DFT results

compound; case; theory; remark; result
InAs (100) on top of cubic CdS (100), fit 2; -; r2SCAN+rVV10 with HSE06 band edges; this method missed its lab check; conduction offset (film less substrate) -0.72 eV
AuSn₄ (001)/TbPO₄ (110); -; r2SCAN+rVV10; this method failed a lab check: work of separation; work of separation 0.35 J/m²
Co₂MnSi (110)/cubic PbTiO₃ (110); -; r2SCAN+rVV10 with HSE06 band edges; this method failed a lab check: a barrier's change between two metals on one substrate; "electron barrier 0.74 eV; hole barrier 1.97 eV"
P4/nmm LaCuOSe(100) on F-43m GaSb(110); -; r2SCAN+rVV10; -; "work of separation 0.50 J/m²; shortest distance across 2.61 Å; interface dipole -0.88 eV"
Na(110) on LiF(001) (rock salt structure); -; r2SCAN+rVV10; -; spacing 3.07 Å
P-3m1 SrMg2As2(0001) on Pnnm In4Te3(100); -; r2SCAN+rVV10 with HSE06 band edges; -; "valence offset (film less substrate) -0.55 eV; conduction offset (film less substrate) 0.84 eV"
GaAs (110)/Te₃SeO₈ (001); -; r2SCAN+rVV10; -; "work of separation 0.31 J/m²; shortest distance across 1.93 Å; interface dipole 0.38 eV"
Imm2 SrSi6N8(010) on P42/mmc PtS(112); -; r2SCAN+rVV10; -; "work of separation 1.81 J/m²; shortest distance across 1.71 Å; interface dipole -0.21 eV"
Hf₅Te₄ (110)/SrO (100); -; r2SCAN+rVV10; -; "shortest distance across 2.08 Å; interface dipole 3.50 eV"
V₃Si (100)/LaSF (001); -; r2SCAN+rVV10; this method failed a lab check: work of separation; work of separation 1.50 J/m²
PtCoO₂ (011̄2)/FeSe₂ (101); -; r2SCAN+rVV10; this method failed a lab check: work of separation; work of separation 1.23 J/m²
AgAlO₂ (112̄0)/ScAlN₂ (100) [wurtzite (11-20)]; -; r2SCAN+rVV10; -; "work of separation 2.24 J/m²; shortest distance across 1.95 Å; interface dipole 1.46 eV"
Pa-3 CoS2(100) on Pnma Ca2GeO4(010); -; r2SCAN+rVV10; -; "shortest distance across 2.14 Å; interface dipole 0.96 eV"
CoAl(110) on N-ended TaN(11−21) (ε-TaN structure); -; r2SCAN+rVV10; -; "work of separation 3.02 J/m²; work of adhesion (at most twice the metal's surface energy) 3.02 J/m²; contact angle 83 degrees; spacing 1.36 Å"
Br_i at the Si₀.₇₅Ge₀.₂₅/Si(110) heterointerface; 1.19×10¹⁴ cm⁻²; r²SCAN; "another sort of site lies lower; the alloy is an ordered stand-in"; "segregation energy (from the interior of Si) -0.09 eV; segregation energy (from the interior of Si0.75Ge0.25) 0.02 eV; partition energy (inside Si0.75Ge0.25 less inside Si) -0.11 eV"
Ti₃Cu₄ on a SiGe (001) substrate; -; r2SCAN with HSE06 band edges; this method failed its lab check; "electron barrier 0.59 eV; hole barrier 0.44 eV"
amorphous Ga0.9Mg0.1O1.45 on Ge; -; r2SCAN with hybrid band edges; "a learned potential made the glass; this method failed its lab check"; "electron barrier 0.499 eV; hole barrier 3.71 eV"
amorphous BeO/1L MoS₂ insulator-semiconductor interface; -; dielectric-dependent PBE0; "a learned potential made the glass; this method failed its lab check"; theoretical insulator gap 8.335 eV
Lu on a Ga₂AsP (110) substrate; -; r2SCAN with HSE06 band edges; "this method failed a lab check: a barrier's change between two contacts on one III–V crystal; this method failed a lab check: a barrier's change between two nitrides or other such compounds on Si or Ge"; "electron barrier 1.13 eV; hole barrier 0.68 eV"
Ni (110)/1L MoTe₂ junction; -; r2SCAN+rVV10 with HSE06 band edges; this method failed a lab check: a barrier's change between two contacts, against spectra; "electron barrier 0.71 eV; hole barrier 0.666 eV"
ErSi on a Si (111) substrate, with interfacial Ga; -; r²SCAN; -; interface energy 0.83 J/m²
P-3m1 BaMg2P2(0001) on P-3m1 HfS2(0001); -; r2SCAN+rVV10; -; "work of separation 0.51 J/m²; shortest distance across 2.75 Å; interface dipole -1.36 eV"
largely disordered Ag₃La on an amorphous ZrO₂ substrate; -; r²SCAN; a learned potential made the glass; "work function of the parted electrode 2.800 eV; unrelaxed work of separation 2.795 J/m²"
Cu₂MgSiS₄ (010) on top of Cu₃PSe₄ (010); -; r2SCAN+rVV10 with HSE06 band edges; -; "valence offset (film less substrate) -0.87 eV; conduction offset (film less substrate) 1.16 eV"
SiSe₂ (010)/InP (100); -; r2SCAN+rVV10; -; "work of separation 0.37 J/m²; shortest distance across 3.15 Å; interface dipole -0.77 eV"
ferroelectric orthorhombic HfO₂ (110)/CsN₃ (112); -; r2SCAN+rVV10; -; "work of separation 0.89 J/m²; shortest distance across 2.28 Å; interface dipole 1.94 eV"
Au (111)/PtSi (111); -; r2SCAN+rVV10; -; "work of separation 2.44 J/m²; work of adhesion (at most twice the metal's surface energy) 2.44 J/m²; spacing 1.73 Å"
crystalline Zr on an amorphous Al₂O₃ substrate, interfacial oxygen 4.5 nm⁻²; -; r2SCAN with HSE06 band edges; "a learned potential made the glass; doubtful"; hole barrier 4.68 eV
BeTe (110) on top of SiGe (110), fit 2; -; r2SCAN+rVV10; this method missed its lab check; "valence offset (film less substrate) -0.61 eV; conduction offset (film less substrate) 0.74 eV"
ScB₁₂ on a 6H-SiC (0001̄) substrate; -; r²SCAN; -; interface energy 1.43 J/m²
BP (111)B/InVO₄ (010); -; r2SCAN+rVV10; -; "work of separation 1.68 J/m²; shortest distance across 1.43 Å; interface dipole -1.59 eV"
orthorhombic SrZrO₃ (101)/Pd (100); -; r2SCAN+rVV10; "it rests on a soft mode; this method missed its lab check"; static permittivity of the film along the normal 32.2